## 4H-SiC [No. 186], complex of Si-site Sc and Si-site Mg (ScSi–MgSi), 4H polytype, charge -1, spin 1, on the hexagonal site of Si and the quasi-cubic site of Si, about C1 symmetry, nucleus: Si with 4 C at 1.85 to 1.89 Å, 3.44 Å from the atom with the most spin
r²SCAN on HSE06 geometries results
remark: the ground state is unsure; the isotropic part lacks core polarization
isotropic ²⁹Si hyperfine coupling a: 13.2 MHz
axial ²⁹Si hyperfine coupling b (A∥ = a + 2b): -0.69 MHz